{"formula": "BaS2C2N2", "sg": "C2/c, #15", "xc": "r2SCAN+rVV10", "net spin moment [μB per atom]": 0.00}
{"formula": "In4Pd10Mn5Sb", "sg": "R-3m, #166", "case": "(01-12) surface plane", "xc": "r2SCAN", "surface energy σ [J m-2]": 1.34}
{"formula": "tetragonal PbTiO3", "sg": "P4mm", "xc": "HSEsol", "heat of formation [eV/atom]": -2.45, "experiment": "formation enthalpy -286.5 kcal/mol (distorted CaTiO3 type, 298 K)"}
{"formula": "Pt2Mo-type VNi2", "sg": "Immm", "xc": "r2SCAN", "theoretical density [g/cm³]": 8.39, "energy relative to the most stable decomposition products [meV atom⁻¹]": -10, "cohesive energy [eV/atom]": 4.88, "density of states at the Fermi level [per eV per atom]": 0.82}